Au2Ca2GaSn3 in No. 8, under 0.5 GPa | DFT-r2SCAN | calculated band gap 0.00 eV
FeNi5Pt in No. 44 | DFT-PBEsol | volume 11.3 Å³ per atom
CsI5In4 in No. 166 | DFT-PBEsol | elastic Debye temperature 110.3 K
Sr2RhCdN in P4/mmm, +2% uniaxial strain along [001], other dimensions held | DFT-PBEsol | density of states within about 0.2 eV of the Fermi level 0.412 states/eV per atom | energy relative to the unstrained cell 6.731 meV/atom | uniaxial stress, positive in tension 4.836 GPa
BiO3V in No. 221 | SCAN (remark: not the ground state) | density of states within about 0.2 eV of the Fermi level 0.721 states/eV per atom | spin polarisation near the Fermi level 77.83 % | largest spin moment on one atom 1.579 μB
V7InN2 in P4/mmm | SOGGA (remark: doubtful: it includes the strain energy of another functional's geometry) | formation energy -0.58 eV per atom
Al2Ti5W in No. 115 | HSEsol | calculated band gap 0.00 eV
AlLa2Li3Pb4 in No. 115 | PET-OMat-S (machine-learned potential) | formation energy -0.43 eV per atom